Simulation summary

At the rev-vdW-DF2 level, the reaction Al(Me-amd)I2* → Al(Me-amd)I* + I* on Al/Cu-terminated θ-CuAl2(101) (Me-amd: N,N'-dimethylacetamidinate) (remark: the saddle has no imaginary mode on a rigid slab) shows a d(Al–I) at the transition state for the bond being cleaved of 3.70 Å, a net Bader charge of the adsorbate at the transition state of -0.34 e and a ΔE<sub>ZPE</sub>‡ for the forward reaction of -0.02 eV.